* NbWS4, two-dimensional crystal: PBEsol a 3.233 angstrom, b lattice parameter 5.615 angstrom, average nearest-neighbor distance ⟨dNN⟩ 2.411 angstrom, vertical distance between the top and bottom atoms 3.126 angstrom
* δ-WN [No. 187], uniaxially strained by -1% along [1-100]: PBEsol a 2.827 angstrom, cell parameter along the c axis 2.888 angstrom, crystallographic density Dx 16.34 g/cc, average nearest-neighbor distance ⟨dNN⟩ 2.179 angstrom, shortest center-to-vertex distance in the W coordination polyhedron 2.179 angstrom, maximum first-shell bond length around tungsten 2.185 angstrom [lab value: unstrained WN (hexagonal, P-6m2): density = 15940 kg/m³; unstrained WN (simple hexagonal, P-6m2): a = 2.893, c = 2.826 Å (298 K)]
* GeSiCSn [No. 160]: rev-vdW-DF2 a 3.105 angstrom, cell parameter along the c axis 25.41 angstrom, crystallographic density Dx 5.436 g/cc, average nearest-neighbor distance ⟨dNN⟩ 2.148 angstrom
* MnPTe3 [No. 12], -2% (001) biaxial strain: rev-vdW-DF2 a 7.170 angstrom, b lattice parameter 10.94 angstrom, cell parameter along the c axis 6.996 angstrom, crystallographic density Dx 6.063 g/cc, average nearest-neighbor distance ⟨dNN⟩ 2.481 angstrom, shortest center-to-vertex distance in the P coordination polyhedron 2.190 angstrom
* GaBP2 [No. 115], -3% (001) biaxial strain: PBEsol a 3.368 angstrom, cell parameter along the c axis 5.231 angstrom, crystallographic density Dx 3.987 g/cc, average nearest-neighbor distance ⟨dNN⟩ 2.071 angstrom, shortest center-to-vertex distance in the B coordination polyhedron 2.003 angstrom, maximum first-shell bond length around boron 2.003 angstrom
* Cs2CuF6 [Fm-3m], -2% uniaxial strain along [111]: PBE a 9.101 angstrom, crystallographic density Dx 3.908 g/cc, average nearest-neighbor distance ⟨dNN⟩ 2.170 angstrom, shortest center-to-vertex distance in the Cs coordination polyhedron 3.210 angstrom, maximum first-shell bond length around cesium 3.269 angstrom, mean strain normal to the load axis 0.673 % [lab value: unstrained Cs2CuF6 (K2PtCl6 type, Fm-3m): a = 8.876 Å]
* InGa3N4 [P-4m2], +2.4% biaxial strain in the (001) plane: PBEsol a 3.334 angstrom, cell parameter along the c axis 9.031 angstrom, crystallographic density Dx 6.288 g/cc, average nearest-neighbor distance ⟨dNN⟩ 1.994 angstrom, shortest center-to-vertex distance in the N coordination polyhedron 1.971 angstrom, maximum first-shell bond length around nitrogen 2.139 angstrom
* Bi2FeAlO6 [No. 146], +1% (0001) biaxial strain: r²SCAN (remark: not the ground state) a 5.538 angstrom, cell parameter along the c axis 13.57 angstrom, crystallographic density Dx 8.248 g/cc, average nearest-neighbor distance ⟨dNN⟩ 1.994 angstrom, shortest center-to-vertex distance in the Al coordination polyhedron 1.886 angstrom, maximum first-shell bond length around aluminum 1.991 angstrom